Computed values

Compound, Space group, Functional, Result
HfS2I2, C2/m, r²SCAN+rVV10, quadrupole coupling size (I) 449 MHz; highest NQR line (I) 123 MHz
Al2AuMn, P4/mmm, DFT-r2SCAN, quadrupole coupling size (Al) 4.07 MHz; highest NQR line (Al) 1.19 MHz
ZrScY2Sb4, P2/m, r²SCAN+rVV10, quadrupole coupling size (Zr) 5.13 MHz; highest NQR line (Zr) 1.52 MHz
Mn3TaHf2, P63/mmc, DFT-r2SCAN, quadrupole coupling size (Ta) 892 MHz; highest NQR line (Ta) 188 MHz; field gradient Vzz (Mn) -1.68 ×10²¹ V/m²; field gradient's asymmetry (Mn) 0.20; quadrupole coupling size (Mn) 13.4 MHz; highest NQR line (Mn) 4.00 MHz
SnCa2SrO, P4/mmm, DFT-r2SCAN, quadrupole coupling size (Ca) 3.13 MHz; highest NQR line (Ca) 0.672 MHz; field gradient Vzz (Sn) 6.12 ×10²¹ V/m²; field gradient's asymmetry (Sn) 0.00; field gradient Vzz (O) -1.91 ×10²¹ V/m²; field gradient's asymmetry (O) 0.00
ZnPtTi, Cmcm, DFT-r2SCAN, quadrupole coupling size (Zn) 22.9 MHz; highest NQR line (Zn) 6.85 MHz
Hf2Ti2Nb3, R-3m, DFT-r2SCAN, quadrupole coupling size (Ti) 0.482 MHz; highest NQR line (Ti) 0.103 MHz
AlNi14Mn, P4/mmm, DFT-r2SCAN, quadrupole coupling size (Al) 0.411 MHz; highest NQR line (Al) 0.123 MHz
NbSbTe4, Cmc21, r²SCAN+rVV10, quadrupole coupling size (Sb) 149 MHz; highest NQR line (Sb) 40.4 MHz
LaRbP2S6, P21/c, r²SCAN+rVV10, quadrupole coupling size (La) 19.2 MHz; highest NQR line (La) 3.89 MHz
NbRb3F8, P63mc, DFT-r2SCAN, quadrupole coupling size (Nb) 37.9 MHz; highest NQR line (Nb) 6.31 MHz
ScGa2AlS6, C2/c, DFT-r2SCAN, quadrupole coupling size (Ga) 12.4 MHz; highest NQR line (Ga) 6.94 MHz; field gradient Vzz (Al) -1.86 ×10²¹ V/m²; field gradient's asymmetry (Al) 0.11; quadrupole coupling size (Al) 6.61 MHz; highest NQR line (Al) 1.98 MHz